RPBE on rescaled rev-vdW-DF2 geometries predicts that the Si-terminated C54-TiSi2(111) slab with one O-for-Si substitution in its top atomic layer (c > b > a cell setting, O does not stay on the site when relaxed) (remark: the same calculation in rev-vdW-DF2 missed its lab check on pure metals; the clean surface is partly reconstructed) has a substitution energy (O taken from gaseous H2O minus H2, Si returned to solid Si) of -0.56 eV and a segregation energy (from the like site 4.4 Å deep, negative if this site is favored) of -2.60 eV.

HSE06-D3(BJ)//r²SCAN+rVV10 with a CCSD(T) cluster correction predicts that the etch step (*O)3SiF + CH2F2(g) → (*O)2SiF2 + *OCH2F (CH2F2 breaking the Si-O back bond) on a-SiO2 (4.1 OH/nm²) (at the Si atom initially bonded to one F (1.58 Å) and three O (1.60, 1.61, 1.63 Å), 1.63 Å bond cleaved, 1.45 nm² surface cell) (remark: r2SCAN+rVV10 missed its lab check on barriers; a lower path may exist; one patch of a glass that a learned potential made; one site of one small amorphous model; the reference surface relaxed to a lower form; the surface is metastable, as it has a lower form) has an activation barrier (from the adsorbed state) of 2.84 eV, a transition-state energy (relative to the separated reactants) of 2.47 eV, a reverse barrier of 3.79 eV and an overall barrier (largest rise from any state to a later one) of 2.84 eV.

r²SCAN-D4//ωB97X-D3(BJ) gives the gas-phase dissociation LaCl2(NMe2) → LaCl2 + NMe2 (remark: not checked against measurements) a bond dissociation energy at 0 K of 3.48 eV.

DD-PBE0 on HSE06 geometries predicts that Y on Hf's site next to a vacancy of O in monoclinic HfO2 (P21/c) (charge 0, spin 1/2, on the O site with 3 Hf at a mean 2.08 Å, about C1 symmetry, nucleus: Y with 6 O at 2.14 to 2.29 Å, part of the defect, 4.03 Å from the atom with the most spin) (remark: hardly checked against measurements for such a metal; the isotropic part lacks core polarization) has an isotropic ⁸⁹Y hyperfine coupling a of -46.5 MHz and an axial ⁸⁹Y hyperfine coupling b (A∥ = a + 2b) of -4.70 MHz.